{"formula": "tetragonal ZrMoO5", "sg": "P4/nmm", "xc": "rev-vdW-DF2", "mass per unit volume [g/cm^3]": 4.38, "signed distance to the hull of all other phases (positive above) [meV atom⁻¹]": 176}